DFT results

Al₃Co₂ (I4/mmm, No. 139), under an applied pressure of 1.5 GPa by DFT (r2SCAN) => average DOS within approximately ±0.2 eV of the Fermi level 0.267 states/eV per atom, spin polarisation near the Fermi level 56.35 %, largest on-site spin moment 0.733 μB
CrRaS₂ (P4/nmm, No. 129), under biaxial strain of +1.5% in the (001) plane by TASK => average DOS within approximately ±0.2 eV of the Fermi level 0.143 states/eV per atom, spin polarisation near the Fermi level 100 %, largest on-site spin moment 3.844 μB
HfCo2P2 (I4/mmm) by LDA (VWN) => average DOS within approximately ±0.2 eV of the Fermi level 0.694 states/eV per atom, spin polarisation near the Fermi level -4.49 %, largest on-site spin moment 0.297 μB
Ba2Pt3CuSn4 (P-4m2) by DFT (r2SCAN) => average DOS within approximately ±0.2 eV of the Fermi level 0.474 states/eV per atom
hexagonal epsilon-NNb by r2SCAN-L => average DOS within approximately ±0.2 eV of the Fermi level 0.612 states/eV per atom
N₃Zr₄ (R3m, No. 160) by DFT-PBEsol (remark: doubtful: the average over energy may be far from the value at the Fermi level itself, and can even change the other way) => average DOS within approximately ±0.2 eV of the Fermi level 0.627 states/eV per atom
LiCu3 (Pm-3m), on the lattice of AuCu3 by OFR2 => average DOS within approximately ±0.2 eV of the Fermi level 0.337 states/eV per atom
Cu₄Hg₅Mn (P4/mmm, No. 123), under biaxial strain of +2.4% in the (001) plane by vdW-DF2 => average DOS within approximately ±0.2 eV of the Fermi level 0.376 states/eV per atom, spin polarisation near the Fermi level -30.17 %, largest on-site spin moment 3.890 μB
C₂Hf₃Mo₂N₃ (R3m, No. 160) by DFT (r2SCAN) => average DOS within approximately ±0.2 eV of the Fermi level 0.400 states/eV per atom
Co2PtNiN (P4/mmm), at 10 GPa by hybrid DFT (HSE06) => average DOS within approximately ±0.2 eV of the Fermi level 0.251 states/eV per atom, spin polarisation near the Fermi level -45.22 %, largest on-site spin moment 1.972 μB
SSe₃SnTi (Pm, No. 6) by rVV10 => average DOS within approximately ±0.2 eV of the Fermi level 0.269 states/eV per atom
Sc3CoCu2 (P4/mmm) by TPSS => average DOS within approximately ±0.2 eV of the Fermi level 0.801 states/eV per atom, largest on-site spin moment 0.000 μB